DFT results

We ran PBEsol on potassium incorporated on the lanthanum sublattice in CaCu5-type LaNi₅ (25% K) and found that its electronic density of states near the Fermi level (within about 0.4 eV) is 1.165 states/eV per atom, its spin polarization near the Fermi level is -32.91 % and its largest on-site spin moment is 0.382 Bohr magnetons.